MgCdInBi (space group #47) was studied in r²SCAN, where its density equals 7.500 g/cm³, its ⟨dNN⟩ equals 3.093 Å, its Mg–neighbour distance averaged over the 12 closest atoms equals 3.329 Å and its Cd–neighbour distance averaged over the 12 closest atoms equals 3.329 Å.
Within LDA+SOC, BaRuAs (space group #129) is found to have a computed band gap of 0.00 eV.
Within HSE, Mg2ScWS3O3 (space group P1) is found to have a computed band gap of 0.00 eV.
HgZn4S4Se (space group Imm2) was studied in GGA-PBEsol, where its V/N equals 20.9 Å3/atom.
TiSi2C3 (space group #156) (under 10 GPa pressure) was studied in GGA-PBEsol, where its computed band gap equals 1.19 eV.
Y3Sc2Ga2N7 (space group #139) was studied in v2-sregTM, where its computed band gap equals 0.36 eV.
YInGe2O7 (space group C2) (-1% biaxial strain in the (001) plane) was studied in r²SCAN, where its E(ε) − E(0) equals 1.573 meV atom⁻¹ and its average in-plane stress (σxx + σyy)/2 (tensile > 0) equals -1.887 GPa.
Within HSE, 4H-SiC (space group P63mc) is found to have a unit-cell edge length a of 3.073 Å, a lattice parameter c of 10.06 Å, a density of 3.239 g/cm³, a ⟨dNN⟩ of 1.881 Å, a smallest first-neighbour distance of carbon of 1.880 Å and a longest C–X distance (X = first-shell neighbor) of 1.891 Å. In the lab, it shows a = 3.08 Å (4H, may contain about 1 at% Al, X-ray diffraction) and a density of 3.21 g/cm³ (4-layer polytype, ceramic, sintered, mixed 4H/6H, powder with 0.6 wt% O).
Within HISS, Au2In (space group #227) is found to have a computed band gap of 0.00 eV.
ordered PbSe0.75S0.25 (space group #8) was studied in GGA-PBEsol, where its ΔEf equals -0.33 eV atom⁻¹.
YZnAsO (space group R-3m) was studied in MACE-MPA-0 (machine-learned potential), where its elastic constant C44 equals 41.81 GPa, its polycrystalline Poisson's ratio ν (Hill average) equals 0.288, its longitudinal wave velocity of the polycrystalline aggregate equals 5.078 km/s, its transverse wave speed cT in a polycrystalline solid equals 2.769 km/s and its Debye temperature from elastic constants equals 351.2 K.
Zn4RhCu (space group #139) was studied in r²SCAN, where its VRH shear modulus G equals 49.24 GPa, its Hill-averaged Young's modulus equals 128.4 GPa and its polycrystalline Poisson's ratio ν (Hill average) equals 0.304.
ordered Sn0.125Ge0.125Si0.75 (space group #38) was studied in r²SCAN, where its ΔEf equals 0.08 eV atom⁻¹.
Within TM, NbIrCo (space group #194) is found to have a N(E) within ~0.2 eV of EF of 0.773 states/eV per atom.
NbZr5C6 (space group #164) was studied in r²SCAN, where its V/N equals 12.7 Å3/atom.
Within GGA-PBEsol, Mo2IrSi3 (space group #123) (biaxial ε∥ = +3%, (110) plane) is found to have a V/N of 13.8 Å3/atom.